Calculations on solid Li2(diglyme)(hfac)2(H2O) (molecular solid, space group P-1, 2 f.u. per primitive cell, ordered approximation to the disordered crystal) with PBE0-D4//rev-vdW-DF2 (remark: the same calculation in rev-vdW-DF2 missed its lab check on differences between like compounds) yield a sublimation energy excluding zero-point and thermal contributions of 150.6 kJ mol⁻¹, a latent heat of sublimation at 298 K, estimated by subtracting 2RT from the static energy of 145.6 kJ mol⁻¹ and a D4 dispersion contribution to the static sublimation energy of 119.2 kJ mol⁻¹. Calculations on solid Ni(C13H15)2 (C13H15 has SMILES CC(C)(C)[c-]1ccc2ccccc21) (P-1 molecular crystal with 2 formula units in the primitive unit cell) with r²SCAN+rVV10//rev-vdW-DF2 (remark: the same calculation in rev-vdW-DF2 missed its lab check on differences between like compounds; the crystal's structure is less sure, from a coarse mesh) yield a sublimation energy excluding zero-point and thermal contributions of 146.2 kJ mol⁻¹ and a latent heat of sublimation at 298 K, estimated by subtracting 2RT from the static energy of 141.2 kJ mol⁻¹. With r²SCAN-D4//rev-vdW-DF2, we obtain for solid Zr(C16H34N2O2)(OiPr)2 (C16H34N2O2 has SMILES CN(CCN(C)CC([O-])C(C)(C)C)CC([O-])C(C)(C)C) (molecular crystal, space group P-1, Z = 2 in the primitive cell, hypothetical structure based on the Ti analogue) (remark: the same calculation in rev-vdW-DF2 missed its lab check on differences between like compounds) a sublimation energy excluding zero-point and thermal contributions of 118.8 kJ mol⁻¹, a latent heat of sublimation at 298 K, estimated by subtracting 2RT from the static energy of 113.9 kJ mol⁻¹ and a D4 dispersion contribution to the static sublimation energy of 86.5 kJ mol⁻¹. With rev-vdW-DF2, we obtain for solid AsI3 (molecular crystal, space group R-3, 2 formula units per primitive cell) (remark: this method missed its lab check on differences between like compounds; the crystal's bond lengths may be wrong, to judge by measurements; the molecule's bonding changes as it leaves the crystal; this functional's sublimation energies depend on the pseudopotentials) a sublimation energy excluding zero-point and thermal contributions of 117.5 kJ mol⁻¹, a sublimation enthalpy ΔH_sub at 298 K of 112.7 kJ mol⁻¹, a cohesive energy of the crystal relative to unrelaxed molecules of 204.7 kJ mol⁻¹ and a conformational energy change from the in-crystal to the relaxed gas-phase geometry of -87.2 kJ mol⁻¹.